{"formula": "Mn2Pt", "sg": "Pnma", "xc": "DFT-r2SCAN", "E_form [eV atom⁻¹]": -0.5}
{"formula": "Ba2CdAs2", "sg": "Cmc21", "xc": "r2SCANh", "magnetic moment per atom [μ_B/atom]": 0.0}
{"formula": "BaZn4SiAs2", "sg": "P4/mmm", "xc": "DFT-r2SCAN", "theoretical density [g/cm³]": 5.80, "cohesive energy Ec [eV atom⁻¹]": 2.75, "N(EF) [per eV per atom]": 0.12}
{"formula": "LiAlSeBr2", "sg": "C2221", "xc": "DFT-HSE06", "calculated band gap Eg [eV]": 4.8}